{"formula": "elpasolite Cs2AgBiCl6", "case": "biaxial ε∥ = -0.8%, (001) plane", "xc": "MACE-MPA-0 (machine-learned potential)", "strain energy Es [meV atom⁻¹]": 0.408, "half-trace of the in-plane stress tensor (compression negative) [GPa]": -0.260}
{"formula": "AuSn", "sg": "P2_1/m, monoclinic", "xc": "r2SCAN meta-GGA", "electron-phonon coupling constant λ": 0.800, "electronic MFP λe (T = 300 K) [nm]": 7.114}
{"formula": "Pb2Sb2O4BrCl", "sg": "Amm2, orthorhombic", "case": "+1.6% [001] uniaxial strain, lateral dimensions fixed", "xc": "BEEF-vdW", "strain energy Es [meV atom⁻¹]": 0.493, "stress along the uniaxial loading direction (positive for tension) [GPa]": 0.677}
{"formula": "TiNbZn2", "sg": "P4/mmm, tetragonal", "xc": "PET-OMAD-S (machine-learned potential)", "stiffness matrix element C44 [GPa]": 108.3, "ν (Hill average)": 0.332, "speed of sound (longitudinal, polycrystalline) [km s⁻¹]": 5.194, "aggregate shear-wave velocity VS [km s⁻¹]": 2.607, "Debye temperature (elastic) [K]": 352.1}
{"formula": "BaLu2As2", "sg": "I4/mmm, tetragonal", "case": "constrained to the BaSc2As2 lattice", "xc": "r2SCAN meta-GGA", "ρ0λ along c [10⁻¹⁶ Ω m²]": 18.34}
{"formula": "Ti2TaW5", "sg": "C2/m, monoclinic", "xc": "SevenNet-l3i5 (machine-learned potential)", "average volume per atom [Å3/atom]": 16.3}
{"formula": "TiSnTaSe6", "sg": "P3m1, trigonal", "case": "biaxial ε∥ = -1%, (10-10) plane", "xc": "rVV10", "density of states N(E) averaged over approximately EF ± 0.2 eV [states/eV per atom]": 0.380, "strain energy Es [meV atom⁻¹]": 1.233, "half-trace of the in-plane stress tensor (compression negative) [GPa]": -0.862}
{"formula": "NbMo2Cu", "sg": "Ama2, orthorhombic", "xc": "r2SCAN meta-GGA", "density of states N(E) averaged over approximately EF ± 0.2 eV [states/eV per atom]": 1.021}